monoclinic YScO₄ [Cm] was studied in r2SCAN meta-GGA, where its enthalpy of formation equals -3.17 eV atom⁻¹.